| compound | symmetry | case | method | remark | result |
|---|---|---|---|---|---|
| magnesium selenate | Pnma | Zn substituting for Mg, on 1 of 8 sublattice sites | MACE-MPA-0 (machine-learned potential) | - | substitution energy 3.09 eV |
| CoPd₂ | C2/m | (001) surface plane, slab thickness = 11.9 Å | MEAM (force field) | - | surface energy γ 1.67 J m⁻² |
| Sc₃RhAl₃Si₂ | P-62m | (10-10) surface plane, slab thickness = 22.8 Å | hybrid DFT (HSE06) | - | workfunction 3.46 eV |
| disilicon carbide | I4₁/amd | (110) surface plane, slab thickness = 4.6 Å | hybrid DFT (HSE06) | - | calculated smallest valence-to-conduction band gap at the same k-point 0.710 eV |
| Cu₃AsS₄ | I-42m | Bi substituting for As, on 1 of 4 sublattice sites | PET-OMAD-S (machine-learned potential) | - | substitution energy 0.17 eV |
| Cs2TaF2Br4 | C2/m | - | DFT (PBEsol) | - | calculated bandgap energy 0.00 eV |
| CaZnO₂ | Pnma | Ag substituting for Ca, on 1 of 8 sublattice sites | B1WC | - | calculated largest gap near E_F 1.650 eV; calculated E_LUMO − E_HOMO 1.207 eV; total spin magnetic moment of the cell 1 Bohr magnetons; maximum site-projected spin moment 0.363 Bohr magnetons |
| Hf₃TaS₂Se₆ | P2/m | - | r2SCAN+D3(BJ) | - | mean interlayer spacing ⟨d⟩ 6.151 Å |
| Mg₂YPd₄Al | R-3m | - | DFT (r2SCAN) | - | mean density of states in a window of roughly ±0.2 eV centred on E_F 0.385 states/eV per atom |
| In4S3Se3 | Pm | sheet, 2 layers | rVV10 | - | energy of cleavage 0.44 J m⁻² |
| Zr₂Ta₃C₅ | R-3m | O substituting for C (site 3 of 3), O doping level: 6.67% | HSE12s | - | mean density of states in a window of roughly ±0.4 eV centred on E_F 0.191 states/eV per atom |
| La₂ZnIn | P4/mmm | (110) surface plane, slab thickness = 5.3 Å | DFT (PBEsol) | doubtful: the cells may differ in a second way, such as a distortion that only some of them made, so their differences needn't come from the stated change | surface energy γ 0.89 J m⁻² |
| LiFeSn₂O₆ | C2/c | (001) surface plane, slab thickness = 11.0 Å | DFT (PBEsol) | not the ground state | EA 5.93 eV |
| ScRuPtSn | I-4m2 | neutral Sc-on-Sn antisite, 32-atom cell, from the pure elements | hybrid DFT (HSE06) | doubtful: it includes the strain energy of another functional's geometry | defect formation enthalpy ΔH_f -0.70 eV |
| MoPd₄ | R-3m | (10-11) surface plane, slab thickness = 4.7 Å | DFT (PBEsol) | - | workfunction 4.94 eV |
| Cs₂PbCl₂At₂ | I4/mmm | - | PET-MAD-S 1.6 (machine-learned potential) | - | formation energy from the elements -1.63 eV per atom |
| YFe₂BSi | I4mm | neutral B vacancy defect, cell size N_atoms = 25 | hybrid DFT (HSE06) | - | mean density of states in a window of roughly ±0.4 eV centred on E_F 0.367 states/eV per atom; spin polarization near E_F -11.53 %; total spin magnetic moment of the cell 27.23 Bohr magnetons; maximum site-projected spin moment 2.973 Bohr magnetons |
| InGa4AlSb6 | P2 | neutral Sb vacancy (next to 1 Al, 2 Ga and 1 In), 24-atom cell, from the pure elements | r2SCAN+D3(BJ) | doubtful: it includes the strain energy of another functional's geometry | defect formation enthalpy ΔH_f 2.81 eV |
| Sr₄Zn₂N₂AsP | Pm | - | DFT (PBEsol) | - | directionally averaged hole effective mass (harmonic mean) 0.224 mₑ; Voigt–Reuss–Hill shear modulus 35.13 GPa; aggregate Young's modulus Y (VRH) 87.66 GPa; highest zone-center phonon frequency of the computed cell 595.1 cm⁻¹; ΔH_mix relative to Sr₂ZnNAs (P21/m) and Sr₂ZnNP (P21/m) 1.790 meV/atom; ν_H 0.248 |
| V5W4Cr | P4/mmm | (110) surface, 8.5 Å film | DFT (r2SCAN) | - | surface energy γ 3.07 J m⁻² |
| InAu2Sb | R-3m | - | DFT (PBEsol) | - | atomic volume 22.3 A^3/atom |
| Mo₃Co₃Al₂ | R32 | (10-10) surface plane, slab thickness = 10.0 Å | SOGGA | - | workfunction 4.56 eV |
| YIrBi | P31m | Sc substituting for Y, 1 in 9 | hybrid DFT (HSE06) | - | mean density of states in a window of roughly ±0.4 eV centred on E_F 0.317 states/eV per atom |
| Mo5Pt4 | I4/mmm | (110) surface, 5.9 Å film | r2SCAN+SOC | - | workfunction 4.46 eV |